First-principles data

At the r2SCAN ΔSCF on r2SCAN+rVV10 geometries level, a C atom (in C2H7O3Si; bonded to 3 H and O; one of 2 alike) of the adsorbed product of the step O-Si(OMe)3* + H2O → O-Si(OH)(OMe)2* + MeOH (earlier: Si(OMe)4 binds at O-H and loses OMe as MeOH) on amorphous SiO2 with a surface OH density of 4.1 nm⁻² (coverage 0.69 per nm²) (remark: its lab check passed, but had no case like this; one small patch, and a learned potential made the glass; the surface is metastable, as it has a lower form; the product may have lower forms) shows a core-level C 1s binding energy (from the vacuum level of the adsorbate-free surface, calibrated to one measured line) of 292.16 eV.
According to PBEsol ΔSCF on r2SCAN+rVV10 geometries, a C atom (bonded to 3 H and N; one of 4 alike) of intact adsorbed SiH2(NMe2)2 on hydroxyl-covered monoclinic HfO2(-111) with OH densities of 2.3 nm⁻² (terminal) and 2.3 nm⁻² (bridging) (coverage 0.76 per nm²) (remark: its lab check passed, but had no case like this; a bond of the surface opens) has a core-level C 1s binding energy (from the vacuum level of the adsorbate-free surface, calibrated to one measured line) of 290.43 eV.